Cs₂SiS₃ (space group #12), gap: HSE06, wavelength: 589, thickness: 500 / r2SCAN with independent particles and HSE06's gap, at long wavelengths / static refractive index in the independent-particle approximation 1.88 / zero-frequency birefringence at the independent-particle level 0.086
AcBiOTe₂ (space group #129) / optB86b-vdW / magnetic moment 0.00 μB/atom